Calculated properties

bare Ru(0001) vs. methylated a-SiO2 as a SiOCH model (2.8 nm⁻² Si-CH3, 1.4 nm⁻² OH), initial uptake of RuO4 after the inhibitor 1,2,4-triazole (100 Pa; a full layer wherever it stays), p_precursor = 10 Pa by transition-state theory on r2SCAN+rVV10 (no better than guessing on published processes) (remark: this method missed its lab check on sticking probabilities; first steps on ideal surfaces, not a film's selectivity; one patch of a glass that a learned potential made; the slab may have a lower form; this approach missed its lab check on selectivity; uptake on Ru(0001) may be too high; uptake on SiOCH may be too low) => decadic logarithm of the uptake rate ratio r(Ru(0001))/r(SiOCH) at 150 °C 13.2, decadic logarithm of the uptake rate ratio r(Ru(0001))/r(SiOCH) at 250 °C 11.5, decadic logarithm of the uptake rate ratio r(Ru(0001))/r(SiOCH) at 350 °C 10.2